{"compound": "LiMnFeO4", "space_group": "P4122", "method": "r2SCAN+U", "E_form [eV/atom]": -1.95}